Formula; Space group; Method; Work function [eV]; lab value
cubic Mn(310) slab; Im-3m; DFT-r2SCAN; 3.73; Mn (bcc): work function 4.1 eV